When Cr interstitial at the 90° Shockley partial dislocation in Si (space group Fd-3m, #227) (Burgers vector 1/6⟨112⟩, line along ⟨110⟩, glide plane (111), core structure: glide set, with the single-period reconstruction, one defect per 15.4 Å of line) is calculated with dielectric-dependent r2SCAN hybrid on r2SCAN geometries (remark: the same calculation in r2SCAN missed its lab check; the clean core has a lower form, which was corrected for), the dislocation binding energy of the defect with charge +1, positive if attractive is 0.42 eV.